We ran ωB97X-D3(BJ) on the gas-phase adduct of Mo(OH)3F3 with H2O preceding protonolysis to Mo(OH)4F2 and HF (calculated as a singlet) and found that its interatomic distance R(Mo-F) for the bond cleaved during the reaction is 1.91 Å, its Mo–F Mayer BO (bond cleaved in the reaction) is 0.74, its interatomic distance R(H-O) for the bond cleaved during the reaction is 0.97 Å, its H–O Mayer BO (bond cleaved in the reaction) is 0.96, its Mo–O distance (bond formed in the reaction) is 3.72 Å and its Mayer bond order of the Mo–O bond formed in the reaction is 0.00.

We ran ωB97X-D3(BJ) on the abstraction MoO2F2(g) + SiCl3(g) → MoO2F(g) + SiCl3F(g) and found that its length of the first reactant's molybdenum–fluorine bond undergoing reaction is 1.84 Å, its Mo–F Mayer bond order in the first reactant (reacting bond) is 0.82 and its q_Hirshfeld(Mo) in the first reactant is 1.10 e.